## tetragonal Ti₃InAl₂ (P4/mmm), (110) slab, film 4.0 angstroms in thickness
PET-OMat-S (machine-learned potential) results
surface energy per unit area: 1.39 J/m2

## monoclinic Pb₅Sn₂Se₇ (C2/m), (001) slab, film 9.5 angstroms in thickness
r2SCAN results
remark: doubtful: it includes the strain energy of another functional's geometry
surface energy per unit area: 0.25 J/m2

## orthorhombic ordered InP₀.₅Sb₀.₅ (Ima2)
PBEsol results
remark: without LO-TO splitting
highest phonon wavenumber at q = 0 (without LO–TO splitting): 296 cm-1

## Ca4SnP (P4/mmm), (101) surface, 8.2 Å film
LDA results
electron work function: 2.08 eV

## tetragonal PbSnSe₂ (P4/nmm), (101) slab, film 8.0 angstroms in thickness
HSE03 results
calculated bandgap energy: 1.15 eV

## trigonal CaScPt₂Ga₂ (P-3m1), Sc(Pt)⁰, 36-atom supercell
r2SCAN results
density of electronic states g(E) within roughly 0.4 eV on either side of the Fermi level: 0.556 states/eV per atom

## TaNbMo2 (P4/mmm), W substituting for Mo, 25% W
PBEsol results
density of electronic states g(E) within roughly 0.4 eV on either side of the Fermi level: 0.694 states/eV per atom

## K2AuAsS4 (P21/m), neutral Au-on-As antisite, 32-atom cell, from the pure elements
r2SCAN results
formation energy: 3.62 eV